First-principles data

r²SCAN run on Cu2RuSc3 (space group P4/mmm) finished: heat of formation = -0.42 eV per atom
r²SCAN run on Sn2Pt2ScLa (space group P-3m1) (remark: metallic, and in good metals electrons carry most of the heat) finished: Pugh ratio (K/G) = 2.45, longitudinal sound velocity vL = 4.04 km/s, speed of sound (transverse waves) = 2.08 km/s, average elastic wave velocity vm = 2.33 km/s, Debye temperature θD = 245 K, lower limit of lattice thermal conductivity = 0.57 W/(m K)
r²SCAN run on Ag3Y (space group I4/mmm) finished: hyperbolic window width = 0.00 eV, mean interband ε″ (800–2500 nm) = 31
r2SCAN+rVV10 run on BiSiTe3 (space group R-3) finished: electric field gradient Vzz at Bi = 8.02 ×10²¹ V/m², Bi-site field-gradient asymmetry parameter = 0.00, magnitude of e²qQ/h at the Bi site = 81.9 MHz, highest ν_NQR(Bi) = 13.6 MHz, electric field gradient Vzz at Si = -2.67 ×10²¹ V/m², Si-site field-gradient asymmetry parameter = 0.00
r2SCAN+rVV10 run on C14H13NO5 (space group P-1) finished: V/N = 9.1 Å^3/atom
r²SCAN run on InPd12Mg3 (space group P4/mmm) finished: density of states at the Fermi level = 0.85 per eV per atom
r2SCAN shifted to the HSE06 gap run on Nb2Ti2Y4O15 (space group Imm2) finished: direct optical absorption onset E_onset at 1 μm⁻¹ = 4.31 eV, theoretical energy difference ΔE (absorption onset minus band gap) = 0.08 eV, direct optical absorption onset E_onset at 10 μm⁻¹ = 4.44 eV, 589 nm absorption coefficient due to k-conserving transitions = 0.00 per μm, η_max of an ideal 0.5 μm thick solar cell (direct transitions only) = 0.0 %
r2SCAN + spin-orbit coupling run on SrCs2As2O7 (space group C2/c) finished: VB spin splitting = 0.00 meV, linear-in-k valence-band spin-splitting parameter = 0.00 eV Å, spin splitting of the conduction band = 0.00 meV, conduction-band spin-splitting coefficient α = 0.00 eV Å
r²SCAN run on NiAs-type NbS (space group P63/mmc) finished: C11 = 261 GPa, C12 = 134 GPa, C13 = 140 GPa, C33 = 353 GPa, C44 = 176 GPa
r²SCAN run on TlCdPr (space group P6_3/mmc) finished: shortest Cd–Tl bond length = 2.87 angstrom, shortest Pr–Cd bond length = 3.45 angstrom
r²SCAN run on Cu2MnAlSe4 (space group I-4) finished: Se-site field-gradient asymmetry parameter = 0.29
r2SCAN + spin-orbit coupling run on Sr3Ga3Ge2NbO14 (space group P321) finished: VB spin splitting = 12 meV, spin splitting of the conduction band = 0.00 meV